First-principles data

According to r²SCAN+rVV10, 3-hexyne adsorbed on α-cristobalite SiO2(101) with 2.4 OSiMe3 and 2.4 OH per nm² (coverage 0.61 per nm², intact) (remark: distant slab atoms move, so it may depend on the cell's size; one of several forms of this termination; at best metastable, as a reacted form is lower in r2SCAN+rVV10) has a minimum nonbonded C(ads)···H(surf) distance of 2.12 Å.
At the r²SCAN+rVV10 level, CO adsorbed on the β-Si3N4(0001) surface bearing 6.0 F and 6.0 NH groups per nm² (coverage 0.67 per nm², intact) shows a minimum nonbonded C(ads)···H(surf) distance of 2.69 Å and a largest Δd(C-O) on adsorption of -0.002 Å.
At the r²SCAN+rVV10 level, acetic acid adsorbed on diamond(100)-(2×1), with one H on each dimer atom (coverage 0.99 per nm², intact) shows a minimum nonbonded C(ads)···H(surf) distance of 2.56 Å, a largest Δd(C-O) on adsorption of -0.004 Å, a largest Δd(C-H) on adsorption of 0.001 Å and a largest Δd(O-H) on adsorption of 0.001 Å.
At the r²SCAN+rVV10 level, C5Me5H adsorbed on hydroxylated α-Al2O3(0001), with 15.3 bridging OH per nm² (coverage 0.73 per nm², intact) shows a minimum nonbonded C(ads)···H(surf) distance of 2.39 Å.